Calculated properties

formula; space group; case; theory; remark; result
ordered MoS1.5Te0.5; Cm; 2D sheet, layer count 2; PBE+D3(BJ); doubtful; electron affinity (EA) 5.33 eV
GaAlPSb(11-20); R3m; t_film = 8.3 Å; rSCAN; doubtful: it includes the strain energy of another functional's geometry; surface formation energy 0.57 J/m²
Ge2SSe; -; In substituting for Ge (next to 2 S and 1 Se) in a sheet, 1 in 16; HSEsol; doubtful; valence band maximum below the vacuum level 4.48 eV
orthorhombic PdSi; -; Si-site C (C_Si), substitution level 1/16; r2SCAN; doubtful: it includes the strain energy of another functional's geometry; substitution energy 3.39 eV